Task: estimate the r2SCAN meta-GGA result for Nb2V5W4 (space group P-1).
Answer: Nb 4d PDOS per atom integrated over occupied states 4.4, occupied Nb 4d band centre relative to E$_{F}$ -1.96 eV, V 3d PDOS per atom integrated over occupied states 3.9, occupied V 3d band centre relative to E$_{F}$ -1.35 eV, W 5d PDOS per atom integrated over occupied states 5.0 and occupied W 5d band centre relative to E$_{F}$ -2.43 eV

Task: estimate the r2SCAN meta-GGA result for magnesium germanium diphosphide (space group P$\bar{4}$m2).
Answer: ratio of bulk to shear moduli (K/G) 2.10, speed of sound (longitudinal) 6.24 km/s, transverse sound velocity 3.36 km/s, mean sound velocity v$_{m}$ 3.76 km/s, Debye temperature T$_{D}$ 399 K and κ$_{ph}$,min 0.92 W m-1 K-1